Calculated properties

At the r2SCAN meta-GGA level, an O atom (bonded to 2 Ga and 1 Zn; 3.24 Å from the defect) at interstitial H (charge +1; as a hydroxyl; nearest metals Ga at 2.4 Å, Zn at 2.5 Å, Zn at 2.6 Å, Ga at 2.8 Å and Ga at 3.1 Å) in amorphous Ga-Zn oxide (Ga:Zn = 2:1) (remark: such values missed their lab check; a learned potential made the glass) shows a ¹⁷O quadrupole coupling C_Q (eQV_zz/h) of 5.02 MHz and a ηQ of 0.28.
At the LAK on r2SCAN geometries level, an O atom (of a hydroxyl; neighbours Ga at 1.93 Å (which has 5 O), In at 2.41 Å (7 O); H at 0.971 Å; 0.97 Å from the defect) at interstitial H (charge +1; as a hydroxyl; nearest metals Ga at 2.3 Å, In at 2.7 Å, Ga at 3.1 Å, In at 3.3 Å and Ga at 3.3 Å) in amorphous In-Ga oxide (In:Ga = 1:2) (remark: such values missed their lab check; a learned potential made the glass; the sign means little, as η is near 1) shows a ¹⁷O quadrupole coupling C_Q (eQV_zz/h) of -6.57 MHz and a ηQ of 0.86.
According to LAK on r2SCAN geometries, an O atom (bonded to 1 In, 2 Ga and 1 Zn; 3.23 Å from the defect) at interstitial H (charge -1; as a hydroxyl; nearest metals Ga at 2.4 Å, In at 2.7 Å, Ga at 3.0 Å, Ga at 3.3 Å and Ga at 3.4 Å) in amorphous oxide with a metal composition of In:Ga:Zn = 1:4:1 (remark: such values missed their lab check; a learned potential made the glass; metals trap two of the electrons, and in HSE06 such forms are almost never as stable as charge +1; includes a lasting rearrangement of the glass) has a ¹⁷O quadrupole coupling C_Q (eQV_zz/h) of -1.35 MHz.
According to LAK on r2SCAN geometries, an O atom (bonded to 3 Ga; 2.46 Å from the defect) at interstitial H (charge -1; as a hydroxyl; nearest metals Ga at 2.4 Å, Ga at 2.5 Å, Ga at 2.5 Å, Ga at 2.7 Å and Ga at 2.8 Å) in In-Ga-O in the amorphous phase (In:Ga at. ratio 1:5) (remark: such values missed their lab check; a learned potential made the glass; metals trap two of the electrons, and in HSE06 such forms are almost never as stable as charge +1) has a ¹⁷O quadrupole coupling C_Q (eQV_zz/h) of 3.71 MHz.
At the LAK on r2SCAN geometries level, an O atom (bonded to 3 Ga at 1.83 to 1.91 Å) (the 3rd highest in coupling of 5 such) in glassy Ga2O3 (sample 5, generated by quenching, no defect introduced) (remark: such values missed their lab check; a learned potential made the glass) shows a ¹⁷O quadrupole coupling C_Q (eQV_zz/h) of 5.68 MHz.
At the LAK on r2SCAN geometries level, an O atom (bonded to 2 In and 2 Zn at 1.97 to 2.23 Å) in In-Zn-O in the amorphous phase (In:Zn at. ratio 2:1) (sample 5, generated by quenching, no defect introduced) (remark: such values missed their lab check; a learned potential made the glass) shows a ¹⁷O quadrupole coupling C_Q (eQV_zz/h) of -2.06 MHz.
According to r2SCAN meta-GGA, an O atom (bonded to 2 Ga and 1 Zn; 3.50 Å from the defect) at interstitial H (charge -1; as a hydroxyl; nearest metals Ga at 2.5 Å, In at 2.7 Å, Ga at 2.9 Å, In at 2.9 Å and Ga at 3.1 Å) in amorphous oxide with a metal composition of In:Ga:Zn = 2:3:1 (remark: such values missed their lab check; a learned potential made the glass; metals trap two of the electrons, and in HSE06 such forms are almost never as stable as charge +1) has a ¹⁷O quadrupole coupling C_Q (eQV_zz/h) of 6.15 MHz and a ηQ of 0.56.
At the LAK on r2SCAN geometries level, an O atom (bonded to 3 In at 2.08 to 2.10 Å) in amorphous In-Ga oxide (In:Ga = 2:1) (defect-free, quenched sample 5) (remark: such values missed their lab check; a learned potential made the glass) shows a ¹⁷O quadrupole coupling C_Q (eQV_zz/h) of 4.06 MHz.
According to r2SCAN with semicore states, an O atom (bonded to 2 Ga and 1 Zn at 1.83 to 1.93 Å) (the higher in coupling of 2 such) in Ga-Zn-O in the amorphous phase (Ga:Zn at. ratio 1:2) (sample 3, generated by quenching, no defect introduced) (remark: such values missed their lab check; a learned potential made the glass) has a ¹⁷O quadrupole coupling C_Q (eQV_zz/h) of 5.57 MHz.
According to r2SCAN meta-GGA, an O atom (bonded to 2 Ga and 1 Zn; 3.84 Å from the defect) at an O vacancy holding two H (charge +2; as one H on metal and a hydroxyl; the missing O was bonded to 3 Ga; nearest metals Ga at 1.8 Å, Ga at 2.0 Å, Ga at 2.2 Å, Ga at 3.1 Å and Zn at 3.6 Å) in amorphous Ga-Zn oxide (Ga:Zn = 5:1) (remark: such values missed their lab check; a learned potential made the glass) has a ¹⁷O quadrupole coupling C_Q (eQV_zz/h) of 5.32 MHz and a ηQ of 0.39.
At the LAK on r2SCAN geometries level, an O atom (bonded to 2 In and 2 Zn at 2.02 to 2.36 Å) in In-Zn-O in the amorphous phase (In:Zn at. ratio 5:1) (sample 6, generated by quenching, no defect introduced) (remark: such values missed their lab check; a learned potential made the glass; the sign means little, as η is near 1) shows a ¹⁷O quadrupole coupling C_Q (eQV_zz/h) of 3.04 MHz.
At the r2SCAN meta-GGA level, an O atom (bonded to 2 Ga and 1 Zn; 3.09 Å from the defect) at interstitial H (charge +1; as a hydroxyl; nearest metals Ga at 2.5 Å, Zn at 2.6 Å, Zn at 2.9 Å, Zn at 2.9 Å and Zn at 3.0 Å) in Ga-Zn-O in the amorphous phase (Ga:Zn at. ratio 1:5) (remark: such values missed their lab check; a learned potential made the glass) shows a ¹⁷O quadrupole coupling C_Q (eQV_zz/h) of 4.62 MHz and a ηQ of 0.49.
At the HSE06 on r2SCAN geometries level, an O atom (bonded to 1 Ga and 2 Zn; 2.97 Å from the defect) at interstitial H (charge -1; as H on metal; nearest metals Zn at 1.6 Å, Zn at 1.7 Å, Ga at 3.2 Å, Ga at 3.2 Å and Ga at 3.5 Å) in Ga-Zn-O in the amorphous phase (Ga:Zn at. ratio 1:1) (remark: such values missed their lab check; a learned potential made the glass; usually not the lowest form at this charge; includes a lasting rearrangement of the glass) shows a ¹⁷O quadrupole coupling C_Q (eQV_zz/h) of 5.59 MHz.
At the r2SCAN meta-GGA level, an O atom (bonded to 1 In and 2 Ga; 1.92 Å from the defect) at interstitial H (charge +1; as a hydroxyl; nearest metals Ga at 2.2 Å, In at 2.6 Å, In at 2.6 Å, In at 2.7 Å and In at 2.7 Å) in In-Ga-O in the amorphous phase (In:Ga at. ratio 3:1) (remark: such values missed their lab check; a learned potential made the glass) shows a ¹⁷O quadrupole coupling C_Q (eQV_zz/h) of 4.74 MHz and a ηQ of 0.75.
According to r2SCAN meta-GGA, an O atom (bonded to 3 Zn; 2.74 Å from the defect) at an O vacancy (charge 0; the missing O was bonded to 4 Zn; nearest metals Zn at 1.6 Å, Zn at 1.8 Å, Zn at 1.8 Å, Zn at 2.9 Å and Zn at 3.1 Å) in amorphous In-Ga-Zn oxide (In:Ga:Zn = 1:3:6) (remark: such values missed their lab check; a learned potential made the glass) has a ¹⁷O quadrupole coupling C_Q (eQV_zz/h) of 2.98 MHz and a ηQ of 0.79.
According to LAK on r2SCAN geometries, an O atom (bonded to 2 In and 1 Ga; 2.67 Å from the defect) at an O vacancy (charge +2; the missing O was bonded to 2 In and 1 Ga; nearest metals In at 2.2 Å, Ga at 2.8 Å, In at 3.0 Å, Zn at 3.2 Å and Ga at 3.3 Å) in amorphous oxide with a metal composition of In:Ga:Zn = 1:3:2 (remark: such values missed their lab check; a learned potential made the glass; the sign means little, as η is near 1) has a ¹⁷O quadrupole coupling C_Q (eQV_zz/h) of -2.35 MHz.
At the LAK on r2SCAN geometries level, an O atom (bonded to 3 In and 1 Zn at 1.94 to 2.54 Å) in amorphous oxide with a metal composition of In:Ga:Zn = 3:2:1 (sample 4, generated by quenching, no defect introduced) (remark: such values missed their lab check; a learned potential made the glass) shows a ¹⁷O quadrupole coupling C_Q (eQV_zz/h) of 4.55 MHz.
At the HSE06 on r2SCAN geometries level, an O atom (bonded to 2 In and 1 Ga; 3.99 Å from the defect) at an O vacancy with one H 3.7 Å away (charge -1; as H on metal; the missing O was bonded to 1 In, 1 Ga and 2 Zn; the metals nearest to the vacant site are Ga at 1.2 Å, Ga at 1.7 Å, Ga at 2.8 Å, Zn at 3.0 Å and In at 3.3 Å) in amorphous InGaZnO4 (cooled at 3 K/ps) (remark: such values missed their lab check; a learned potential made the glass; it may ionize in a larger cell; metals trap two of the electrons, and in HSE06 such forms are almost never as stable as charge +1) shows a ¹⁷O quadrupole coupling C_Q (eQV_zz/h) of 5.03 MHz.
According to r2SCAN meta-GGA, an O atom (bonded to 3 Ga; 3.37 Å from the defect) at an O vacancy with one H 2.9 Å away (charge -1; as H on metal; the missing O was bonded to 2 In, 1 Ga and 1 Zn; the metals nearest to the vacant site are Ga at 1.6 Å, In at 1.9 Å, Zn at 2.3 Å, In at 2.3 Å and Zn at 3.0 Å) in amorphous In-Ga-Zn oxide (In:Ga:Zn = 2:1:1) (remark: such values missed their lab check; a learned potential made the glass; it may ionize in a larger cell; metals trap two of the electrons, and in HSE06 such forms are almost never as stable as charge +1) has a ¹⁷O quadrupole coupling C_Q (eQV_zz/h) of 4.24 MHz and a ηQ of 0.69.
According to r2SCAN meta-GGA, an O atom (bonded to 2 In and 2 Zn; 3.63 Å from the defect) at interstitial H (charge +1; as a hydroxyl; nearest metals In at 2.6 Å, Ga at 2.6 Å, In at 2.7 Å, In at 3.1 Å and In at 3.2 Å) in amorphous oxide with a metal composition of In:Ga:Zn = 2:1:3 (remark: such values missed their lab check; a learned potential made the glass; includes a lasting rearrangement of the glass; the sign means little, as η is near 1) has a ¹⁷O quadrupole coupling C_Q (eQV_zz/h) of -1.77 MHz and a ηQ of 0.94.
According to LAK on r2SCAN geometries, an O atom (of a hydroxyl; neighbours Zn at 2.05 Å (which has 4 O), In at 2.14 Å (5 O); H at 0.965 Å; 0.97 Å from the defect) at interstitial H (charge -1; as a hydroxyl; nearest metals Zn at 2.7 Å, In at 2.7 Å, Zn at 2.8 Å, Zn at 3.1 Å and Zn at 3.1 Å) in In-Zn-O in the amorphous phase (In:Zn at. ratio 1:2) (remark: such values missed their lab check; a learned potential made the glass; it may ionize in a larger cell; metals trap two of the electrons, and in HSE06 such forms are almost never as stable as charge +1; includes a lasting rearrangement of the glass) has a ¹⁷O quadrupole coupling C_Q (eQV_zz/h) of -7.18 MHz and a ηQ of 0.75.
At the HSE06 on r2SCAN geometries level, an O atom (bonded to 3 In and 1 Zn; 3.69 Å from the defect) at an O vacancy (charge 0; the missing O was bonded to 4 In; nearest metals In at 1.8 Å, In at 1.9 Å, In at 1.9 Å, In at 3.6 Å and In at 3.7 Å) in amorphous In-Ga-Zn oxide (In:Ga:Zn = 5:1:3) (remark: such values missed their lab check; a learned potential made the glass) shows a ¹⁷O quadrupole coupling C_Q (eQV_zz/h) of 1.10 MHz.
At the LAK on r2SCAN geometries level, an O atom (bonded to 2 In and 1 Ga; 2.59 Å from the defect) at an O vacancy holding one H (charge +1; as H on metal; the missing O was bonded to 1 In and 2 Ga; nearest metals Ga at 1.6 Å, In at 2.2 Å, Ga at 2.8 Å, In at 3.4 Å and Ga at 3.6 Å) in amorphous In-Ga oxide (In:Ga = 1:1) (remark: such values missed their lab check; a learned potential made the glass; includes a lasting rearrangement of the glass) shows a ¹⁷O quadrupole coupling C_Q (eQV_zz/h) of 3.62 MHz.
According to HSE06 on r2SCAN geometries, an O atom (bonded to 2 In and 1 Zn; to 3 In and 1 Zn without the defect; 2.23 Å from the defect) at an O vacancy (charge +2; the missing O was bonded to 3 In; nearest metals In at 2.4 Å, In at 2.5 Å, In at 3.0 Å, Zn at 3.1 Å and In at 3.2 Å) in amorphous oxide with a metal composition of In:Ga:Zn = 3:1:1 (remark: such values missed their lab check; a learned potential made the glass) has a ¹⁷O quadrupole coupling C_Q (eQV_zz/h) of 3.30 MHz.